Computed values

Calculations on Hf2GeO6 in Immm, No. 71 with mBJ (remark: doubtful) yield a directionally averaged hole effective mass (harmonic mean) of 1.174 m₀.
With GW (G0W0@PBE), we obtain for MoWS3Se in P3m1, No. 156 (+2.4% biaxial (0001) strain at constant perpendicular cell length) a computed Eg of 1.0 eV.
Calculations on a 2D sheet of SnHfS2Se2 (in-plane εxx = εyy = +3%) with PBEsol yield a ⟨dNN⟩ of 2.610 angstrom, a thickness d from the bottommost to the topmost atom of 3.175 angstrom, a distance from sulfur to the closest atom in its first coordination shell of 2.566 angstrom and a longest S bond length in the first coordination shell of 2.607 angstrom.
Calculations on CuBi in P6_3/mmc, No. 194 with MACE-MPA-0 (machine-learned potential) yield an atomic volume of 22 A^3/atom.